| Crystal | Case | Theory | Remark | ΔΦe, positive for increasing effective work function [eV] |
|---|---|---|---|---|
| Ti_Hf substitutional defect in the TiN(001)/m-HfO2(010)/TiN(001) heterostructure with 3.7 O/nm² in excess | within the monoclinic HfO2 layer, d = 3.2 Å from the electrode's outermost plane, interface 1, 6 O neighbours, 9.4×10¹³ cm^-2 | LAK | one site in one model; only its sign was checked against measurements | 0.02 |
| O vacancy in a stack of orthorhombic Hf0.5Zr0.5O2 between TiN(111) electrodes | in orthorhombic Hf0.5Zr0.5O2, 4.4 Å from the outermost electrode plane at interface 1, site coordinated by 2 Hf and 1 Zr, 6.3×10¹³ cm⁻² | LAK | one site in one model; another form of the defect shifts it differently; the oxide holds a little charge at the Fermi level; only its sign was checked against measurements | 0.04 |